Simulation summary

Crystal; Space group; System; Method; Remark; Theoretical band gap E_g [eV]; lab value
yavapaiite-type BaGeP₂O₈; -; -; HISS+SOC; -; 7.92; -
ZnCa₃N₂O; P4/mmm; -; DFT-r2SCAN; -; 0.84; -
GaSc₂N₃; Pmmm; -; DFT-HSE06; -; 1.69; -
LaYPd2; P4/mmm; -; HISS+SOC; -; 0.00; -
Ag₂Rh₃Sb; P3̄m1; +2.4% (0001) biaxial strain, out-of-plane dimension fixed; DFT-PBEsol; -; 0.00; -
Al₂Ag₂S₃O; Pc; -; GW (G0W0@r²SCAN); -; 2.84; -
TiZn3; P4/mmm; -; DFT-r2SCAN; -; 0.00; -
AgCo₃La₂Si₄; C222; -; AM05; -; 0.00; -
thallium bismuth disulfide; R3̄m; 1 GPa; DFT-HSE06; -; 0.82; TlBiS2 (R-3m) at ambient pressure: band gap = 0.4 eV
AgPd₂B; R3m; -; DFT-HSE06; -; 0.00; -
BaAs₂; P2₁/m; cell parameters taken from CaAs₂; HSEsol; -; 0.00; -
SnTi₂ZrS₈; P2/m; -0.75% (001) biaxial strain; HSE12s; -; 0.78; -
Hg₂AsI₂; P1̄; 4 GPa; TASK; -; 1.46; -
Ti3VRh2Pt2; Fmmm; -; DFT-HSE06; "not the ground state; doubtful"; 0.00; -
AgMgRbTe₂; I4̄m2; uniaxial strain ∥ [001]: +1%; GW (G0W0@HSE06); -; 2.80; -
Al6P2AsSb3; P3m1; -; HISS; -; 1.26; -
Pt₄Ru₃Fe; I4/mmm; -; PBEsol+DMFT; not the ground state; 0.00; -
Ta₂Zr; Fd3̄m; -; DFT-r2SCAN; -; 0.00; -
Cs₄SiGeS₆; Cm; 4 GPa; DFT (LDA); -; 2.41; -
Ag₂BaGeSSe₃; P1; uniaxial strain ∥ [100]: +2%; evGW0@r²SCAN; -; 1.41; -
AuIr₂Sc₄; R3̄m; -; DFT (LDA); -; 0.00; -
RbK2TlCl4; P2/m; -; DFT-PBEsol; -; 4.01; -
La3P2; C2/m; -; HSE12; -; 0.00; -
Ga₃In₂As₅; I4̄m2; cell parameters taken from In₂Ga₃Sb₅; DFT-HSE06; -; 0.00; Ga0.6In0.4As (alloy, F-43m): band gap = 0.9 eV (polycrystal, direct, n-type, extrapolated to 0 K, optical absorption)